GaAlB2N4 (R3m) | PBEsol on HSE06 bands + spin-orbit coupling | basal-plane hole mobility at 300 K: 42.01 cm²/Vs | hole mobility parallel to c at T = 300 K: 2.331 cm²/Vs | ⟨μ_h⟩ in the strained plane (300 K): 42.01 cm²/Vs | p-type carrier mobility at 300 K, perpendicular to the plane of applied strain: 2.331 cm²/Vs